formula & symmetry & system & theory & result \\
\hline
In3GaTe4 & I422 & - & MACE-MPA-0 (machine-learned potential) & formation enthalpy -0.28 eV per atom \\
SnGe2O6 & C2 & on the lattice of SnSi2O6 & GGA-PBEsol & computed Eg 2.52 eV \\